| formula | symmetry | method | specific surface energy [J/m^2] |
|---|---|---|---|
| CuO32Sr15 (010) surface | C2/m, monoclinic | r²SCAN | 1.2 |
| GaN4PZn2 (30-2) surface | P2_1, monoclinic | r²SCAN | 1.6 |